{"formula": "orthorhombic Ag₂CdGeS₄", "sg": "Pna2₁", "xc": "GW (G₀W₀@r2SCAN)", "quasiparticle renormalization factor Z at the VBM": 0.76, "renormalisation factor Z at the conduction-band minimum": 0.80}
{"formula": "triclinic RbPuH₂Br₈", "sg": "P1̄", "xc": "r2SCAN+rVV10", "Rb-site V_zz [×10²¹ V/m²]": -1.11, "Rb quadrupolar asymmetry parameter η_Q": 0.29, "unsigned quadrupole coupling constant (QCC) of Rb [MHz]": 3.57, "highest pure quadrupole resonance frequency of rubidium [MHz]": 1.81, "H-site V_zz [×10²¹ V/m²]": 1.60, "H quadrupolar asymmetry parameter η_Q": 0.02}
{"formula": "orthorhombic KCuAm₂Se₄", "sg": "Cmcm", "xc": "r2SCAN+rVV10", "shortest Cu–Se bond length [Å]": 2.43, "shortest Am–Se bond length [Å]": 2.87, "shortest K–Se bond length [Å]": 3.25}
{"formula": "Sb2O2(CO3)", "sg": "Cm", "xc": "r2SCAN+rVV10", "compression modulus [GPa]": 33}
{"formula": "trigonal CoSO₄", "sg": "P3₁21", "xc": "HSE06", "magnitude of the largest Co magnetic moment within atomic spheres [μB]": 2.56, "expt.": "CoSO4 (β, Pnma): ordered moment = 3.2 μB (powder, for Co, non-collinear antiferromagnetic state, low temperature, neutron diffraction)"}
{"formula": "tetragonal NbVRh₆", "sg": "P4/mmm", "xc": "r²SCAN", "V/N [A^3/atom]": 14}
{"formula": "Ni3Mn2Ti(PO4)6", "sg": "P1", "xc": "r2SCAN+U", "Ti-site V_zz [×10²¹ V/m²]": 2.53, "Ti quadrupolar asymmetry parameter η_Q": 0.96, "unsigned quadrupole coupling constant (QCC) of Ti [MHz]": 15.1, "highest pure quadrupole resonance frequency of titanium [MHz]": 2.92}
{"formula": "monoclinic HfZrC", "sg": "C2/m", "xc": "r²SCAN", "N(E_F) [per eV per atom]": 0.58}
{"formula": "orthorhombic ScPd₂Ge", "sg": "Cmcm", "xc": "r²SCAN", "shortest Pd–Ge bond length [Å]": 2.52, "shortest Sc–Ge bond length [Å]": 2.85}
{"formula": "Cs2PuO2F4", "sg": "C2/m", "xc": "r2SCAN shifted to the HSE06 gap", "refractive index in the long-wavelength limit": 1.61, "electronic contribution to the dielectric constant": 2.59, "refractive index at 589 nm": 1.63, "zero-frequency electronic birefringence Δn(0)": 0.183, "optical birefringence at 589 nm": 0.191, "Abbe number": 56}
{"formula": "monoclinic RbH₅P₂O₈", "sg": "C2/c", "xc": "r2SCAN shifted to the HSE06 gap", "refractive index at 589 nm in a direction 39° from the a axis": 1.47, "refractive index along the b axis at 589 nm": 1.52, "refractive index n for 589 nm light polarised at 27° to the c axis": 1.53}
{"formula": "cubic PdP₂", "sg": "Pa3̄", "xc": "r²SCAN", "ratio of bulk modulus to shear modulus": 1.54, "longitudinal elastic wave velocity (v_l) [km s⁻¹]": 6.93, "transverse elastic wave velocity v_t [km s⁻¹]": 4.09, "average elastic wave velocity v_m [km s⁻¹]": 4.53, "T_D [K]": 538, "κ_min [W/(m·K)]": 1.3}